Task: estimate the rev-vdW-DF2//r2SCAN+rVV10 result for triisobutylaluminium adsorbed on a full inhibitor layer of aniline (bound by aniline → C6H6N* + ½ H2; 2.7 per nm²) on clean W(110) (1.48 nm² surface unit cell) (remark: not checked against measurements).
Answer: adsorption energy of the intact molecule, negative when bound -1.18 eV

Task: estimate the transition-state theory on rev-vdW-DF2//r2SCAN+rVV10 result for tetrakis(dimethylamido)hafnium adsorbed on a full inhibitor layer of aniline (bound by aniline → C6H6N* + H*; 1.7 per nm²) on bare noncrystalline HfO₂ (1.19 nm² surface unit cell) (remark: not checked against measurements; one patch of a glass that a learned potential made; with estimated vibrations).
Answer: Arrhenius activation energy of molecular desorption at 250 °C 1.31 eV, base-10 logarithm of the rate constant for desorption of the intact molecule in s⁻¹ at 150 °C 7.3, base-10 logarithm of the rate constant for desorption of the intact molecule in s⁻¹ at 250 °C 10.3 and base-10 logarithm of the rate constant for desorption of the intact molecule in s⁻¹ at 350 °C 12.3

Q: What does transition-state theory on rev-vdW-DF2//r2SCAN+rVV10 give for the reaction 2 PC6H6O3* → PC6H6O2* + PC6H5O3* + HO* at a full inhibitor layer of phenylphosphonic acid (bound by PhPO3H2 → PC6H6O3* + ½ H2; 4.5 per nm²) on pristine TiN(100) (1.78 nm² surface unit cell) (remark: r2SCAN+rVV10 missed its lab check on layers' densities and losses; a higher saddle may lie on the way; faster ways of decomposing weren't searched; other bonds change too; the product can fall back, so it assumes a further step that takes 1 s; the products may lie far above their lowest places; with estimated vibrations)?
A: The base-10 logarithm of the per-site net rate in s⁻¹ at 150 °C, assuming no competing reactions is -14.9, the base-10 logarithm of the per-site net rate in s⁻¹ at 250 °C, assuming no competing reactions is -11.9, the base-10 logarithm of the per-site net rate in s⁻¹ at 350 °C, assuming no competing reactions is -9.9 and the base-10 logarithm of the per-site net rate in s⁻¹ at 450 °C, assuming no competing reactions is -8.4.

Q: What does optB88-vdW//r2SCAN+rVV10 give for the reaction Ru(EtCp)2 → C14H17Ru* + H* (by C-H scission; Ru(EtCp)2 = bis(ethylcyclopentadienyl)ruthenium) at a full inhibitor layer of (3-aminopropyl)triethoxysilane (bound by APTES → SiC9H22NO3* + ½ H2; 1.3 per nm²) on clean Ru(0001) (1.57 nm² surface unit cell) (remark: not checked against measurements; the inhibitors move aside, over an unknown barrier)?
A: The apparent activation energy relative to the separated reactants is -0.14 eV, the energy barrier with respect to the adsorbed state is 1.03 eV, the shift of the transition-state energy by the inhibitor, inhibited less uninhibited surface, each at its best site is 1.53 eV and the reaction energy from the separated reactants to the adsorbed products is -1.06 eV.

Task: estimate the ωB97M-V//r2SCAN+rVV10 result for H2 adsorbed on a full inhibitor layer of octylphosphonic acid (bound by OctPO3H2 + OH* → PC8H18O3* + H2O; 4.1 per nm²) on amorphous SiO₂ with 4.1 OH/nm² (1.45 nm² surface unit cell) (remark: r2SCAN+rVV10 missed its lab check on layers' densities and losses; one patch of a glass that a learned potential made; the reference surface relaxed to a lower form; the slab has a lower form).
Answer: adsorption energy of the intact molecule, negative when bound -0.08 eV